DFT results

DFT-PBE predicts that a neutral missing N atom (next to 3 Ge and 1 Si) in Ge3Si3N8 in R-3m, No. 166 (supercell size: 28 atoms) has a calculated widest DOS gap near the Fermi level E_F of 0.963 eV and a calculated energy gap between occupied and unoccupied states of 0.000 eV.

SCAN gives alpha-Ga2O3 a calculated widest DOS gap near the Fermi level E_F of 3.354 eV and a calculated energy gap between occupied and unoccupied states of 3.354 eV. In the lab, Ga2O3 (R-3c) shows a band gap of 5.1 eV (α, corundum).

DFT-HSE06 predicts that substitutional Sb on the Se site in MnSe2O6 in P21/c, No. 14 (with 12.5% antimony) has a calculated widest DOS gap near the Fermi level E_F of 1.789 eV, a calculated energy gap between occupied and unoccupied states of 1.789 eV, a total magnetic moment per cell of 11 μ_B and a largest single-site spin moment (m_max) of 2.968 μ_B.

DFT (LDA) predicts that ilmenite-type MnGeO3 has a calculated widest DOS gap near the Fermi level E_F of 0.984 eV and a calculated energy gap between occupied and unoccupied states of 0.984 eV.

DFT-PBEsol gives trigonal K3NaSe2O8 a calculated widest DOS gap near the Fermi level E_F of 3.820 eV and a calculated energy gap between occupied and unoccupied states of 3.820 eV.

r²SCAN+D4 gives GaAl2As2P in P3m1, No. 156 a calculated widest DOS gap near the Fermi level E_F of 1.597 eV and a calculated energy gap between occupied and unoccupied states of 1.597 eV.

DFT-HSE06 gives Sn2GeSi in R3m, No. 160 a calculated widest DOS gap near the Fermi level E_F of 0.281 eV and a calculated energy gap between occupied and unoccupied states of 0.281 eV.

PBE+D3(BJ) predicts that a neutral missing Ga atom (next to 6 O) in Ga3NO3 in R-3m, No. 166 (supercell size: 28 atoms) has a calculated widest DOS gap near the Fermi level E_F of 1.962 eV and a calculated energy gap between occupied and unoccupied states of 0.000 eV.

PBE0@PBE predicts that a neutral Y-on-La antisite in LaYAl2O6 in R32, No. 155 (supercell size: 40 atoms) has a calculated widest DOS gap near the Fermi level E_F of 7.555 eV and a calculated energy gap between occupied and unoccupied states of 7.555 eV.

DFT-HSE06 gives InGaS2 in P-6m2 a calculated widest DOS gap near the Fermi level E_F of 1.914 eV and a calculated energy gap between occupied and unoccupied states of 1.914 eV.

DFT (LDA) predicts that a neutral Ge-on-Se antisite (site 2 of 2) in SnGe4Se2Te3 in Cm, No. 8 (supercell size: 30 atoms) has a calculated widest DOS gap near the Fermi level E_F of 0.210 eV and a calculated energy gap between occupied and unoccupied states of 0.000 eV.

DFT-r2SCAN predicts that a neutral Te-on-As antisite in a sheet of As2Te3 (supercell size: 30 atoms) has a calculated widest DOS gap near the Fermi level E_F of 0.728 eV and a calculated energy gap between occupied and unoccupied states of 0.728 eV.